DFT-LDA predicts that orthorhombic antipolar HfO2 (space group No. 61, Pbca) containing aluminum on 12.5% of its cation sites and charge-balancing oxygen vacancies on 3.12% of its O sites (in-plane lattice fixed to the polar phase's (001) plane at 0% biaxial strain, most stable orientation of this phase, one Hf28Al4O62 special quasirandom structure) (remark: not checked against measurements; a more distorted form of the stress-free polar phase is lower) has a total energy relative to the ferroelectric orthorhombic (Pca2_1) film of -3.9 meV per formula unit.